First-principles data

Formula, Space group, Case, Theory, Remark, Result
Pt2Ni3Al5, "P4/mmm, no. 123", "(101) surface, 5.8 Å film", hybrid DFT (HSE06), -, theoretical band gap Eg 0.0 eV
MnNi3Ga2, "P-3m1, no. 164", "(10-10) surface, 3.5 Å film", DFT (r2SCAN), -, theoretical band gap Eg 0.0 eV
Hf3Ru4Fe, "P4/mmm, no. 123", "neutral Hf vacancy (8-fold site), 32-atom cell", DFT (PBEsol), -, N(E) within ~0.4 eV of EF 0.688 states/eV per atom; spin polarization ratio near the Fermi energy 15.63 %; largest atomic spin magnetic moment 3.137 μB
V2CoPd, P4/mmm, "(110) surface, 3.7 Å film", MS-PBEl, doubtful: it includes the strain energy of another functional's geometry, surface energy σ 2.6 J m-2
Sr2AgCu3As4, "P-4m2, no. 115", "neutral Ag antisite on the Cu site (4-fold site), 30-atom cell, from the pure elements", DFT (r2SCAN), -, E_form -0.1 eV
double perovskite La2ZnIrO6, -, "(010) surface, 5.7 Å film", hybrid DFT (HSE06), -, ⟨dNN⟩ 2.030 Å; geometric slab thickness excluding atomic radii 4.881 Å; shortest interatomic distance 1.926 Å
Au3Ag7Zn, P3, "neutral Ag vacancy (next to 7 Ag, 2 Au and 2 Zn), 33-atom cell, from the pure elements", DFT (LDA), doubtful: it includes the strain energy of another functional's geometry, E_form 1.4 eV
Zn7S3Te3Se, "Cm, no. 8", -, DFT (PBEsol), -, mh* (harmonic average over directions) 0.251 m_e; mixing energy relative to Zn7S3Te4 and Zn7S3Se4 in the Imm2 structure 3.505 meV per atom
HfNbWC3, P3m1, "(11-20) surface, 7.9 Å film", hybrid DFT (HSE06), doubtful: it includes the strain energy of another functional's geometry, surface energy σ 3.2 J m-2
Ba4Mg2RhCu, "P-6m2, no. 187", "neutral Mg antisite on the Cu site, 32-atom cell", DFT (PBEsol), -, N(E) within ~0.4 eV of EF 1.002 states/eV per atom
Au2Ag2In, R3m, -, TASK, -, N(E) within ~0.4 eV of EF 0.289 states/eV per atom
CaScTaIr2, "I-4m2, no. 119", "(100) surface, 6.5 Å film", DFT (r2SCAN), -, surface energy σ 1.7 J m-2
ZrTaAu8, "Cmmm, no. 65", -, rev-vdW-DF2, -, N(E) within ~0.4 eV of EF 0.524 states/eV per atom
Y3Pt4Ge4, "C2/m, no. 12", "neutral Ge vacancy (3-fold site), 33-atom cell", DFT (r2SCAN), -, N(E) within ~0.4 eV of EF 0.364 states/eV per atom
Sn5As4P, "I4/mmm, no. 139", "(100) surface, 8.0 Å film", r2SCAN+SOC, doubtful, N(E) within ~0.2 eV of EF 0.401 states/eV per atom
HfPd2Cu, Pmmn, -, PET-OMAD-S (machine-learned potential), -, Voigt–Reuss–Hill shear modulus 57.76 GPa; E_Hill 155.8 GPa; Voigt-Reuss-Hill Poisson ratio ν_VRH 0.349; isotropic aggregate VP 4.452 km/s; vt (polycrystal) 2.144 km/s; elastic-constant Debye temperature TD 290.8 K